Calculated properties

We ran r2SCAN on Lu₆Nb₃C₈ (space group P1) and found that its E_f is -0.61 eV per atom.

When Ba₂₄AuIn₁₆P₃₁ (space group P1) (carriers: holes) is calculated with HSE06 (remark: or more), the HSE06 hole effective mass along the heaviest direction without SOC is 50 m0.